DFT results

## low-density a-InGaZnO4 model with ρ = 5.53 g·cm⁻³, H atom (neighbours In at 1.82 Å (which has 3 O); nearest O at 2.70 and 2.77 Å) at an O vacancy holding one H (charge -1; as H on metal; the missing O was bonded to 4 In; nearest metals In at 1.9 Å, In at 2.0 Å, In at 2.5 Å, In at 2.7 Å and Ga at 3.6 Å)
LAK on r²SCAN geometries results
remark: such values missed their lab check, which had only other elements; a learned potential made the glass; metals trap two of the electrons, and in HSE06 such forms are almost never as stable as charge +1; includes a lasting rearrangement of the glass
²H quadrupolar coupling constant (C_Q): 0.047 MHz
EFG asymmetry parameter η: 0.09